Task: estimate the WC result for trigonal TiSi₂O₆ (P3̄1m).
Answer: energy of formation -2.89 eV per atom

Q: What does DFT (LDA) give for M-type LuTaO4 (C2/c) (remark: doubtful: it includes the strain energy of another functional's geometry)?
A: The energy of formation is -3.62 eV per atom.

Task: estimate the rSCAN result for tetragonal CsNa₂TaS₄ (I4̄2m).
Answer: energy of formation -1.41 eV per atom

Q: What does DFT (PBEsol) give for KIrS2 (P-3m1)?
A: The energy of formation is -0.77 eV per atom.